splitting of surface-bound HBr into bromine and hydrogen adatoms on the (110) face of molybdenum precovered with 8.0 nitrogen atoms per square nanometer, A = 1.12 nm² by rev-vdW-DF2 (remark: not checked against measurements) => reaction energy at infinite separation of the adsorbed species -1.29 eV
amorphous 4:2:3 indium-gallium-zinc oxide, In atom (bonded to 5 O; 3.19 Å from the defect) at an O vacancy holding one H (charge +1; as H on metal; the missing O was bonded to 2 In and 1 Ga; nearest metals Ga at 1.7 Å, In at 2.2 Å, In at 2.3 Å, Zn at 2.7 Å and Zn at 3.5 Å) by LAK on r²SCAN geometries (remark: such values missed their lab check, which had only other elements; a learned potential made the glass) => ¹¹⁵In quadrupolar coupling constant C_Q 207 MHz
the reaction ring-C6* → chain-C6* on Si-terminated NbSi2(10-12), chain-C6: a chain of bare carbon atoms, ring-C6: a ring of bare carbon atoms by harmonic transition-state theory on r²SCAN+rVV10//rev-vdW-DF2 (remark: the same calculation in rev-vdW-DF2 missed its lab check on barriers; the surface itself rearranges) => log10 of the forward rate constant in s⁻¹ at 200 °C 8.7, log10 of the forward rate constant in s⁻¹ at 300 °C 9.6, log10 of the forward rate constant in s⁻¹ at 400 °C 10.2, base-10 logarithm of the reverse reaction rate constant in s⁻¹ at 300 °C 1.2
isolated system of one neutral sodium atom and one neutral aluminum atom, unrestricted formalism, lowest electronic state obtained by scalar-relativistic r²SCAN => net number of unpaired electrons at 0.35 Å 0.00, net number of unpaired electrons at 0.4 Å 0.00, net number of unpaired electrons at 0.45 Å 0.00, net number of unpaired electrons at 0.5 Å 0.00, net number of unpaired electrons at 0.6 Å 2, net number of unpaired electrons at 0.7 Å 2
AlN(0001) with a mixed termination of 75% Al–NH$_2$ and 25% Al–NH$_3$, after Br replaces 3.0 × 10¹⁴ NH$_2$ per cm², cell area 1.00 nm² by HSE06//r²SCAN+rVV10 (remark: a rebuilt layer, which a real surface needn't reach; the polar slab has an unscreened field) => valence band maximum of the slab's upper half relative to vacuum -7.06 eV
AlOF in amorphous form, reaction Al(CO)* + CO(g) → Al(CO)2* at a top Al atom (originally bonded to 4 F and 2 O), surface: rebuilt, cell area: 1.39 nm² by RPBE//r²SCAN+rVV10 (remark: not checked against measurements; a state may be metastable; one site of one small amorphous model) => ΔE$_{rxn}$ for the ligand-uptake step 2.03 eV
an N dangling bond (backed by two Si) near the interface of nitrided SiO2 on Si(110), 0.3 Å into the amorphous SiO2 from interface 2, total charge +1, reaction: among the atoms of N-H + H on an anion, a step that breaks Si-Si, Si-H, Si-H and N-H and forms Si-N, Si-Si and H-H by r²SCAN (remark: one path at one site in one model; not checked against measurements) => total-energy change from initial to final state 0.18 eV
isolated system of one neutral copper atom and one neutral technetium atom, ΔE = E$_{pair}$ − ΣE_atom, lowest electronic state identified by scalar-relativistic r²SCAN (remark: not checked against measurements; r2SCAN's free Tc atom has a configuration that isn't the lowest in CCSD(T)) => E$_{int}$ at R = 0.9 Å 193.4 eV, E$_{int}$ at R = 1 Å 118.9 eV, E$_{int}$ at R = 1.1 Å 73.73 eV, E$_{int}$ at R = 1.2 Å 45.90 eV, E$_{int}$ at R = 1.3 Å 28.74 eV, E$_{int}$ at R = 1.4 Å 17.83 eV
a-SiO$_2$ surface covered with fluorine at 4.1 atoms/nm², reaction F* + aniline → NHPh* + HF, 1.45 nm² surface unit cell, gas-phase pressure of 10 Pa by transition-state theory on HSE06-D3(BJ)//r²SCAN+rVV10 (remark: r2SCAN+rVV10 missed its lab check on sticking probabilities; one patch of a glass that a learned potential made; the slab has a lower form) => log10 of the net rate per site in s⁻¹ at 150 °C, for this reaction in the absence of competing ones -9.4, log10 of the net rate per site in s⁻¹ at 250 °C, for this reaction in the absence of competing ones -7.9, log10 of the net rate per site in s⁻¹ at 350 °C, for this reaction in the absence of competing ones -6.8, log10 of the net rate per site in s⁻¹ at 450 °C, for this reaction in the absence of competing ones -6.0
beta-Ga$_2$O$_3$ in No. 12, $\mathrm{C_{O}}$ defect, O sublattice position coordinated by 3 Ga atoms, mean separation 1.91 Å, total spin magnetization 1 μB (charge state +3), 0 μB (charge state +2), metastable state of the +3 defect by HSE06 (remark: it has rearranged away from the named sites; one charge is never the lowest (negative U); the host also self-traps holes; such energies were too low in their lab check) => vertical photoluminescence energy for hole capture at charge +2 0.33 eV, E$_{abs}$ for hole photoemission to the valence band from q = +3 (vertical) 3.11 eV
beta-Si3N4 in P63/m, Mg on Si's site next to a vacancy of N, charge 0, spin 1/2, on the N site with 3 Si at a mean 1.73 Å, about Cs symmetry, nucleus: N with 3 Si at 1.69 to 1.76 Å, 3.76 Å from the atom with the most spin, mean of 2 alike by HSE06 (remark: this charge is never the stable one) => isotropic ¹⁴N hfcc 5.93 MHz, ¹⁴N anisotropic hyperfine constant b (A∥ = a + 2b) 1.69 MHz, e²Qq/h (¹⁴N) -2.22 MHz, asymmetry parameter of the electric-field-gradient (EFG) tensor 0.23, net unpaired spin inside the atomic Voronoi polyhedron 0.032 electrons, spin-up minus spin-down s occupation in the atom's PAW sphere 0.002 electrons
PdSi in Pnma, interstitial Cl by r²SCAN (remark: a host atom left its site as it relaxed) => point-defect relaxation volume from a 192-site supercell calculation 30.9 Å³, separation between the defect atom and its nearest Pd neighbour 2.48 Å, Bader charge of the Cl defect atom -0.56 e
Cu3Al in Pmmn, with the a axis shorter than b by HSE06 (remark: not checked against measurements) => A$_{FS}$ (sum of spin-up and spin-down) 40.0 Å⁻², ⟨v$_F$⟩ 12.8 ×10⁵ m/s, Fermi-level DOS per atom 0.255 states/(eV atom)
the gas-phase dissociative ionization e⁻ + GaMe2(SiMe3) → GaMe(SiMe3)⁺ + CH3 + 2 e⁻ by r²SCAN-D4//ωB97X-D3(BJ) (remark: not checked against measurements) => thermochemical onset at 0 K 8.41 eV
H-terminated Si(100)-(2×1), one H per surface dimer atom, reaction TiBr4 → TiBr3* + Br* (opening one of the surface's Si-Si bonds), supercell area of 1.18 nm² by optB88-vdW//r²SCAN+rVV10 (remark: not checked against measurements) => E(adsorbed products) − E(separated reactants) 0.27 eV
normal spinel MgAl$_2$O$_4$, $\mathrm{As_{O}}$ defect by r²SCAN (remark: the spin is unsure) => number of unpaired spins in charge state +2 3, number of unpaired spins in charge state +1 2, number of unpaired spins in charge state 0 1, number of unpaired spins in charge state -1 0.0, on-site magnetic moment of As in the +2 charge state, integrated over the PAW sphere 1.10 μ_B, on-site magnetic moment of As in the +1 charge state, integrated over the PAW sphere 0.74 μ_B